Calculated properties

| Crystal | Symmetry | Functional | Result |
|---|---|---|---|
| Sc6ZnAs2 | P-62m | r²SCAN | electrons per atom (filled shells, Sc 3d) 2.0; band centre from the Fermi level (filled shells, Sc 3d) -1.61 eV; electrons per atom (filled shells, Zn 3d) 9.9; band centre from the Fermi level (filled shells, Zn 3d) -7.21 eV; electrons per atom (filled shells, As 4s) 1.6; band centre from the Fermi level (filled shells, As 4s) -11.61 eV |
| orthorhombic erbium palladium germanide ErPdGe | Imm2, no. 44 | r²SCAN | electrons per atom (filled shells, Ge 4p) 3.1; band centre from the Fermi level (filled shells, Ge 4p) -2.99 eV |
| trigonal HfSe2O8 | P-3m1, no. 164 | r2SCAN+rVV10 | electrons per atom (filled shells, Hf 5d) 1.7; band centre from the valence band top (filled shells, Hf 5d) -3.88 eV; electrons per atom (filled shells, Se 4p) 1.4; band centre from the valence band top (filled shells, Se 4p) -5.45 eV; electrons per atom (filled shells, O 2p) 4.9; band centre from the valence band top (filled shells, O 2p) -2.20 eV |
| tetragonal barium bismuth oxide Ba8Bi4O3 | I4/mmm, no. 139 | r2SCAN+rVV10 | electrons per atom (filled shells, O 2p) 5.3; band centre from the Fermi level (filled shells, O 2p) -1.99 eV |
| monoclinic Eu3B2S6 | C2/c, no. 15 | r²SCAN | electrons per atom (filled shells, Eu 5d) 1.3; electrons per atom (filled shells, Eu 4f) 6.9; band centre from the valence band top (filled shells, Eu 4f) -0.16 eV; electrons per atom (filled shells, B 2p) 2.2; electrons per atom (filled shells, S 3p) 4.5; band centre from the valence band top (filled shells, S 3p) -4.32 eV |
| monoclinic barium copper chromium sulfide BaCuCrS3 | P21/m, no. 11 | r²SCAN | electrons per atom (filled shells, Ba 5p) 6.0; band centre from the valence band top (filled shells, Ba 5p) -13.49 eV; electrons per atom (filled shells, Cu 3d) 9.7; band centre from the valence band top (filled shells, Cu 3d) -2.33 eV; electrons per atom (filled shells, Cr 3d) 4.7; band centre from the valence band top (filled shells, Cr 3d) -2.95 eV |
| monoclinic ordered Sr0.5Ca0.5YS2 | P2/m, no. 10 | r²SCAN | electrons per atom (filled shells, Y 4d) 2.1; electrons per atom (filled shells, S 3p) 5.0; band centre from the Fermi level (filled shells, S 3p) -5.03 eV |
| monoclinic rubidium strontium tin telluride Rb2SrSn2Te4 | C2/m, no. 12 | r2SCAN+rVV10 | electrons per atom (filled shells, Rb 4p) 6.0; band centre from the valence band top (filled shells, Rb 4p) -11.81 eV; electrons per atom (filled shells, Sn 5s) 1.7; band centre from the valence band top (filled shells, Sn 5s) -6.54 eV; electrons per atom (filled shells, Sn 5p) 2.2; electrons per atom (filled shells, Te 5s) 1.8 |
| orthorhombic U3Ga5 intermetallic | Cmcm, no. 63 | r²SCAN | electrons per atom (filled shells, U 6d) 2.8; band centre from the Fermi level (filled shells, U 6d) -2.33 eV; electrons per atom (filled shells, U 5f) 2.8; band centre from the Fermi level (filled shells, U 5f) -0.61 eV; electrons per atom (filled shells, Ga 4s) 1.0; band centre from the Fermi level (filled shells, Ga 4s) -6.00 eV |
| orthorhombic SrPdGa4 intermetallic | Cmcm, no. 63 | r²SCAN | electrons per atom (filled shells, Pd 4d) 9.3; band centre from the Fermi level (filled shells, Pd 4d) -3.77 eV; electrons per atom (filled shells, Ga 4s) 1.2; band centre from the Fermi level (filled shells, Ga 4s) -5.92 eV; electrons per atom (filled shells, Ga 4p) 2.1; band centre from the Fermi level (filled shells, Ga 4p) -2.94 eV |
| orthorhombic La2Ga2Sn intermetallic | Cmcm, no. 63 | r²SCAN | electrons per atom (filled shells, La 5d) 2.1; band centre from the Fermi level (filled shells, La 5d) -1.64 eV; electrons per atom (filled shells, La 4f) 0.1; band centre from the Fermi level (filled shells, La 4f) -1.39 eV; electrons per atom (filled shells, Ga 4s) 1.0; band centre from the Fermi level (filled shells, Ga 4s) -6.61 eV |
| orthorhombic Sr3GeS4 | Pmn21, no. 31 | r2SCAN+rVV10 | electrons per atom (filled shells, Ge 4s) 1.8; band centre from the valence band top (filled shells, Ge 4s) -6.31 eV; electrons per atom (filled shells, Ge 4p) 2.0; electrons per atom (filled shells, S 3p) 5.2; band centre from the valence band top (filled shells, S 3p) -2.05 eV |